Computed values

formula	symmetry	functional	V/N [Å^3/atom]
MgY2Al7	P-4m2	r2SCAN+D3(BJ)-ATM	20
La2IrPd	Amm2	HISS	25